Compound	Symmetry	Functional	Magnetic moment [Bohr magnetons per atom]
BeNiPdO4	Imma, No. 74	r²SCAN+U	0.00
Li2FeW2O8	P-1, No. 2	r²SCAN+U	0.00
RbSrVBr6	P-31c, No. 163	r²SCAN+U+rVV10	0.22
K4Ce3VO8	R-3m	r²SCAN+U	0.31
Sr2HgF8	Immm, No. 71	r2SCAN	0.00
RbBa2NpO5	Immm, No. 71	r²SCAN+U	0.00
Cs2BaCu2F7	I4/mmm, No. 139	r²SCAN+U	0.00
CsAgCo2Cl6	C2/c	r²SCAN+U+rVV10	0.00
TiRuC	P-62m	r2SCAN	0.03
NaMnInF6	P42nm	r²SCAN+U	0.00
CaLa2Co4Ga2	C2/m, No. 12	r2SCAN	0.59
Ti4AuGeC2	P-6m2	r2SCAN	0.00